DFT results

With rev-vdW-DF2, we obtain for Si2Cl6 adsorbed on Si-terminated PtSi(011) (axes b < a < c) precovered with 3.8 CH3 per nm² (1.58 nm² cell) a longest Cl-Si bond length in the adsorbate of 2.05 Å and an intramolecular Si–Si bond length of the adsorbed species of 2.34 Å.